Computed values

When a shorted metal-ferroelectric-metal structure of Pca2_1 HfO2(001) with N-terminated TiN(111) as top and bottom electrodes (8 cation monolayers, rocksalt TiN epitaxially strained to the ferroelectric, atomically sharp interfaces, monodomain, P referenced to the Fm-3m fluorite phase) is calculated with r2SCAN+rVV10 (remark: not checked against measurements), the minimum in-plane principal strain applied to the electrode to match the film (positive for tension) is 0.7 % and the higher principal misfit strain in the electrode fitted to the film (+ tensile, − compressive) is 1.0 %. We ran harmonic transition-state theory on rev-vdW-DF2 on the reaction Ir(MeCp)(cod)* → Ir(MeCp)* + cod* on Ir(111) precovered with 3.7 NH per nm² (1.61 nm² cell, cod: 1,5-cyclooctadiene) (remark: this method missed its lab check on clean surfaces' barriers; the layer has a lower arrangement that the search missed; the layer rearranges into a higher form than its reference, and a lower one may exist; the search may have missed a lower arrangement of the layer; the path may rise further; only an estimate, as no saddle converged; may be too fast, as any rise to the separated fragments isn't counted) and found that its log₁₀ of the forward rate constant kf (s⁻¹) at 200 °C is -13.2, its log₁₀ of the forward rate constant kf (s⁻¹) at 300 °C is -8.4, its log₁₀ of the forward rate constant kf (s⁻¹) at 400 °C is -5.1 and its log10 of the reactive sticking probability at 300 °C, assuming no blocking by the layer is -17.4. We ran DFT-r2SCAN on an additional nickel atom in the amorphous GeO2 matrix (q = +2, mean over supercells) (remark: a learned potential made the glass) and found that its Bader net charge qB of Ni at the initial site of the migration path is 1.35 e, its net spin moment at the start of migration is 2 μB, its Ni nearest-neighbor distance before migration is 1.98 Å and its strain energy of the glass in the initial state of migration is 1.87 eV. When the reaction Mg-O + HCl → Mg-Cl + H-O of one molecule with one Mg-O bond in MgSiO3 in the amorphous state (lowest-lying among such bonds considered) is calculated with rev-vdW-DF2 on r2SCAN+rVV10 geometries (remark: the same calculation in r2SCAN+rVV10 missed its lab check on reaction energies; a learned potential made the glass; the search is unsure in glasses with a metal; the attacked bond doesn't fully break), the reaction energy ΔE referenced to the isolated molecule and the bare glass, negative if favorable is -1.65 eV. We ran r2SCAN+rVV10 on the band of the antisymmetric N-H stretch of weakly hydrogen-bonded NH2 bonded to Si (one mode per cell) at the reacting site after the step N-H* + Ru(EtCp)(dmpd) → N-Ru(EtCp)* + Hdmpd (dmpd = 2,4-dimethylpentadienyl) on β-Si3N4(0001) with surface densities of 6.0 nm⁻² for NH2 and 6.0 nm⁻² for NH (1.5 nm² surface cell) (remark: the product may have lower forms) and found that its mean length of the bonds involved in the stretch is 1.010 Å, its Cartesian harmonic force constant k coupling the two atoms along their bond is 41.9 eV/Å² and its HB length (H...N) is 2.22 Å. We ran PBEsol + non-self-consistent spin-orbit coupling on rescaled r2SCAN geometries on a free-standing (111) slab, 2.99 nm thick, of hafnium nitride (HfN) (Fm-3m) (23 atomic planes, both outermost planes Hf, [10-1] transport at 300 K) (remark: not checked against measurements; a slightly lower magnetic state may exist) and found that its Sharvin conductance per width GSh/W at a Fermi-level offset of -0.2 eV is 24.0 G₀/nm, its Sharvin conductance per width GSh/W at a Fermi-level offset of -0.1 eV is 24.9 G₀/nm, its Sharvin conductance per width GSh/W at a Fermi-level offset of +0.1 eV is 25.5 G₀/nm and its Sharvin conductance per width GSh/W at a Fermi-level offset of +0.2 eV is 27.0 G₀/nm. When substitutional nitrogen on the oxygen site paired with substitutional silicon on the hafnium site in hafnia (HfO2) (Pca2_1) (charge 0, spin 1/2, on the O site with 3 Hf at a mean 2.10 Å, about C1 symmetry, nucleus: N with 1 Si at 1.83 Å and 2 Hf at 2.24 to 2.29 Å, part of the defect and with the most spin) is calculated with r2SCAN on HSE06 geometries (remark: this charge is never the stable one; the electron may be partly the host's own), the ¹⁴N quadrupole coupling constant e²qQ/h is 4.77 MHz and the Voronoi spin population of the atom is 0.833 electrons. We ran DFT-r2SCAN on a Zn atom (bonded to 4 O; 3.62 Å from the defect) at interstitial H (charge +1; as a hydroxyl; nearest metals In at 2.6 Å, In at 2.7 Å, In at 3.0 Å, In at 3.1 Å and In at 3.1 Å) in In-Zn-O in the amorphous phase (In:Zn at. ratio 2:1) (remark: not checked against measurements; a learned potential made the glass; includes a lasting rearrangement of the glass; without the cell's charged background, about 0.2 eV higher per unit of positive charge; with the core hole its sign may differ) and found that its initial-state contribution to the Zn 1s binding energy shift from the average over Zn atoms in the defect-free film is 0.25 eV and its ΔEB(Zn 1s, initial state) with respect to the same site in the defect-free cell is -0.28 eV. We ran PBEsol on HSE06 geometries on substitutional lanthanum on the zirconium site paired with an oxygen-site vacancy in zirconium silicate (ZrSiO4) (I4_1/amd) (charge 0, spin 1/2, about Cs symmetry, nucleus: O with 1 Si at 1.61 Å, 1 Zr at 2.18 Å and 1 La at 2.31 Å, 5.7 Å from the atom with the most spin) (remark: this charge is never the stable one) and found that its ¹⁷O hyperfine coupling (Axx + Ayy + Azz)/3 is -6.69 MHz, its anisotropic part b of the ¹⁷O hyperfine interaction (A∥ = a_iso + 2b) is -0.83 MHz, its e²qQ/h for ¹⁷O is -2.58 MHz and its Voronoi spin population of the atom is 0.005 electrons. We ran HSE06 on r2SCAN geometries on an In atom (bonded to 6 O; 2.71 Å from the defect) at interstitial H (charge -1; as a hydroxyl; nearest metals Ga at 2.5 Å, In at 2.7 Å, Ga at 2.8 Å, Ga at 3.0 Å and In at 3.1 Å) in In-Ga-O in the amorphous phase (In:Ga at. ratio 1:2) (remark: such values missed their lab check, which had only other elements; a learned potential made the glass; metals trap two of the electrons, and in HSE06 such forms are almost never as stable as charge +1) and found that its quadrupole coupling constant C_Q of ¹¹⁵In is -118 MHz. When a perovskite SrTiO3 supercell of 8 formula units with 1 Ti replaced by In and another 1 by Nb (most favorable arrangement found, cell and ions relaxed, space group P1, referred to pseudo-cubic axes a ≤ b ≤ c) is calculated with DFT-PBEsol (remark: not checked against measurements; the cell is polar, so this may be a frozen ferroelectric's response; omits the quantum motion that keeps real SrTiO3 non-polar; includes local shifts around the defects), the ionic dipole moment per unit volume from formal charges is 15.9 μC/cm². We ran CCSD(T)//ωB97X-D3(BJ) on the gas-phase dissociative ionization e⁻ + Se(NEt2)(OH) → Se(OH)⁺ + NEt2 + 2 e⁻ (remark: not checked against measurements) and found that its thermodynamic threshold (T = 0 K) is 11.44 eV. We ran r2SCAN+rVV10 on the reaction Si-O + H2 → Si-H + H-O of one molecule with one Si-O bond in Hf2Si2O5N2 in the amorphous state (at one 1.66 Å bond picked as typical, with the attacked Si bonded to 2 O and 2 N, and the leaving O to 1 Si and 2 Hf at angles of 92° and 97° to the bond, before the molecule comes) (remark: a learned potential made the glass) and found that its QTAIM charge of the attacked Si center is 3.14 e and its Bader charge on the leaving O atom is -1.48 e. We ran DD-PBE0 on HSE06 geometries on substitutional zinc on the silicon site in zinc-blende SiGe (an ordered alloy, charge -1, spin 1/2, about Cs symmetry, nucleus: Ge with 3 Si at 2.38 to 2.41 Å and 1 Zn at 2.39 Å, 3.93 Å from the atom with the most spin, mean of 2 alike) (remark: probably depends on the cell's size; the isotropic part lacks core polarization) and found that its isotropic hyperfine coupling A_iso of the ⁷³Ge nucleus is -2.87 MHz and its uniaxial part (A∥ − A_iso)/2 of the Ge-73 hyperfine tensor is -1.57 MHz. When the reaction H(g) + Cl* → HCl(g) (abstraction by a radical) at a surface C atom on diamond (110) face with all other surface sites capped by H atoms (C-H at a neighbouring site, 1.07 nm² periodic surface cell) is calculated with r2SCAN+rVV10 (remark: not checked against measurements), the reaction energy from separated reactants to separated products is -1.49 eV, the energy change from separated reactants to products still adsorbed on the surface is -1.69 eV and the ΔE_des of the gaseous product is 0.21 eV. We ran transition-state theory on r2SCAN+rVV10 on one Ne atom in HfAl2O5 in the amorphous state (at one cell's bottleneck, in a ring of 2 Al, 2 Hf and 4 O atoms, centred 1.65 Å from the nearest atom of the undisturbed glass, closest contact Ne to Al 2.11 Å) (remark: not checked against measurements; a learned potential made the glass; bonds of the glass change; uncertain by an order of magnitude or more; a real film may be far more permeable) and found that its log10(P in mol/m/s/Pa) for the given cell, dilute-gas regime, 25 °C is -62.3, its log10(P in mol/m/s/Pa) for the given cell, dilute-gas regime, 200 °C is -44.5 and its log10(P in mol/m/s/Pa) for the given cell, dilute-gas regime, 400 °C is -35.5. When the reaction SiH3N(CH3)2* → SiH2N(CH3)2* + H* on Si-terminated TaSi2(10-12) precovered with 7.9 Br per nm² (1.53 nm² cell) is calculated with r2SCAN+rVV10//rev-vdW-DF2 (remark: the same calculation in rev-vdW-DF2 missed its lab check on clean surfaces' barriers; the surface itself rearranges; an adsorbed state may be short-lived; it may split as it lands; the layer has a lower arrangement that the search missed; the layer rearranges into a higher form than its reference, and a lower one may exist; may include a further rebuilding of the surface), the forward activation barrier from the adsorbed reactant is 1.35 eV. We ran PBEsol ΔSCF on r2SCAN+rVV10 geometries on a surface In atom (bonded to 5 O, and to O of the adsorbate; 1.4 Å below the adsorbate-free surface's top heavy atom) beside reacted acetylacetone (enol) (split into C5H7O2 (on In) and H (on O)) on hydroxylated bixbyite In2O3(111) surface with 3.4 bridging OH groups per nm² (adsorbed at a surface density of 0.56 × 10¹⁴ per cm²) (remark: other products may be lower) and found that its EB(In 3d5/2) − EB(substrate In 3d5/2) is 0.12 eV. When intact adsorbed TiCl4 on adsorbate-free Co (0001) facet (adsorbed at a surface density of 1.19 × 10¹⁴ per cm²) is calculated with r2SCAN on r2SCAN+rVV10 geometries, the Φ_(surface+adsorbate) is 4.89 eV. When a Zn atom (bonded to 4 O; 3.49 Å from the defect) at an O vacancy (charge +2; the missing O was bonded to 1 Ga and 3 Zn; nearest metals Ga at 2.2 Å, Zn at 2.7 Å, Zn at 2.8 Å, Zn at 2.8 Å and Zn at 3.1 Å) in Ga-Zn-O in the amorphous phase (Ga:Zn at. ratio 1:1) is calculated with DFT-r2SCAN (remark: not checked against measurements; a learned potential made the glass; includes a lasting rearrangement of the glass; without the cell's charged background, about 0.2 eV higher per unit of positive charge; with the core hole its sign may differ), the initial-state contribution to the Zn 1s binding energy shift from the average over Zn atoms in the defect-free film is -0.18 eV and the ΔEB(Zn 1s, initial state) with respect to the same site in the defect-free cell is 0.43 eV. We ran DFT-PBEsol on the band of the antisymmetric W-Cl stretch of Cl bonded to Mo and W (one mode per cell) at the reacting site before the step WCl4* → WCl3* + Cl* (earlier: WCl5 dissociates at its bond to Cl) on bare (110)-oriented Mo (1.1 nm² surface cell) and found that its mean length of the bonds involved in the stretch is 2.378 Å. When C on Si's site near the interface of nitrided SiO2 on the polar faces of 4H-SiC (3.9 Å into the 4H-SiC from interface 2, the C face, (000-1), of 4H-SiC against nitrided SiO2, at a site bonded to 4 C) is calculated with DFT-HSE06 (remark: one site in one model), the net spin polarization N↑ − N↓ in charge state -2 is 0.00 μB, the shortest interatomic distance from the C atom to a bonded neighbor, C, charge state -2 is 1.604 Å and the net atomic charge on the C atom from IAO population analysis, charge state -2 is -0.23 e. When substitutional platinum on the titanium site in tetragonal STO (I4/mcm) (total spin moment of 0 μB in the 0 charge state and 1 μB in the -1 charge state) is calculated with DD-r2SCAN (remark: depends on the cell's size; may include a distortion of the host itself; from an extrapolated curve; such barriers missed their lab check, and real ones can be far lower), the classical electron trapping barrier from configuration-coordinate potential energy curves, defect charge 0 before capture is 0.22 eV, the ΔEb for e⁻ capture (Marcus), initial charge state 0 is 0.22 eV and the ΔEb for h⁺ capture (Marcus), initial charge state -1 is 0.75 eV. We ran LAK on r2SCAN geometries on an O atom (bonded to 2 In and 2 Zn; to 3 In and 2 Zn without the defect; 2.28 Å from the defect) at an O vacancy (charge +2; the missing O was bonded to 1 In, 1 Ga and 1 Zn; nearest metals Ga at 2.1 Å, Zn at 2.1 Å, In at 2.2 Å, Ga at 3.1 Å and Ga at 3.3 Å) in amorphous In-Ga-Zn oxide (In:Ga:Zn = 3:2:1) (remark: such values missed their lab check; a learned potential made the glass) and found that its ¹⁷O C_Q is 1.84 MHz. We ran DFT-HSE06 on Ga-vacancy defect near the interface of a pseudomorphically strained Al0.25Ga0.75N epilayer on GaN(0001) (d = 4.2 Å from interface 1 into Al0.25Ga0.75N, the Ga face (0001) of GaN against Al0.25Ga0.75N, 4-fold N coordination) (remark: one site in one model; the defect moves or rebonds away from this site; not converged with the cell's size; a broken-symmetry spin state; this method missed its lab check) and found that its U_eff = E(q+1) + E(q−1) − 2E(q) at q = +2 is -0.39 eV. When V_O–F complex near the a-La2O3/a-HfO2 interface (0.5 angstroms inside the HfO2 (amorphous) from interface 1) is calculated with DFT-HSE06 (remark: one site in one model), the net spin polarization N↑ − N↓ in charge state +1 is 0.00 μB, the shortest bond distance from the F atom, to a neighbouring Hf, charge state +1 is 2.164 Å and the net atomic charge on the F atom from IAO population analysis, charge state +1 is -0.46 e. When the recoil ejection of F from the surface of initially bare cubic TaN(100), then modified (added F: 1.3 per nm²) (momentum imparted along the outward normal to the topmost atom, F, held to the surface by 1 F-Ta bond, 0.77 nm² surface cell at 0 K) is calculated with r2SCAN molecular dynamics (remark: not checked against measurements), the est. post-escape outward K.E. of F (recoil energy 8.97 eV) is 2.83 eV. When the band of the bend of OH bonded to two Zr (mixed with the antisymmetric Zr-O stretch of OH bonded to two Zr; the 4th highest in wavenumber of 4 such; one mode per cell) at the reacting site after the step O-H* + HfCl4 → O-HfCl3* + HCl on hydroxylated monoclinic ZrO2(001), with 7.5 bridging OH per nm² (1.1 nm² cell) is calculated with r2SCAN+rVV10 (remark: not checked against measurements; the product may have lower forms; less sure, as it couples to atoms that were held), the IR intensity per cell with the field normal to the surface is 3.1 km/mol. When wurtzite-structure AlN containing 8.33 at.% calcium and 8.33 at.% hafnium relative to total cations ((0001)-oriented film at +2% epitaxial strain, biaxial, one Al40Ca4Hf4N48 special quasirandom structure, uniform switching through the hexagonal layered (h-BN-type) phase) is calculated with HSE06 on r2SCAN+rVV10 geometries (remark: not checked against measurements), the polarisation switching barrier is 237.0 meV per formula unit. We ran r2SCAN with half a core hole on an O atom (neighbours In at 2.05 Å (which has 5 O), In at 2.08 Å (6 O), In at 2.12 Å (6 O); 3.73 Å from the defect) at an O vacancy (charge 0; the missing O was bonded to 2 In and 1 Ga; nearest metals Ga at 1.1 Å, In at 2.0 Å, In at 3.0 Å, Zn at 3.2 Å and In at 3.6 Å) in amorphous InGaZnO4 (cooled at 270 K/ps) (1 eV broadening, energy scale calibrated to ZnO's measured peak) (remark: not checked against measurements; a learned potential made the glass; includes a lasting rearrangement of the glass) and found that its peak absorption cross section at the oxygen K edge (1st peak out of 3) is 1.07 Mb, its O K-edge absorption cross section at the 2nd of 3 peaks is 0.79 Mb and its O K-edge XAS peak height (absolute cross section, 3rd of 3 peaks) is 0.88 Mb. We ran r2SCAN+rVV10 on a single gold adatom at an A-type step, with its square microfacet, on Ru(0001) (remark: this method missed its lab check on metal adatoms; the slab's magnetism may be an artefact) and found that its E_ads(step foot) relative to the gas-phase atom (negative = exothermic) is -4.494 eV. We ran DFT-HSE06 on substitutional gallium on the silicon site paired with interstitial copper in alpha-quartz silica (P3_221) (charge -1, spin 1/2, about C1 symmetry, nucleus: O with 2 Si at 1.62 Å, 3.0 Å from the atom with the most spin) (remark: this charge is never the stable one) and found that its oxygen-17 hyperfine interaction tensor eigenvalue closest to zero is -16.0 MHz, its ¹⁷O A-tensor eigenvalue of intermediate magnitude is -16.1 MHz, its ¹⁷O principal hyperfine coupling constant (largest in magnitude) is -21.6 MHz and its A_iso^core(¹⁷O) is 1.00 MHz.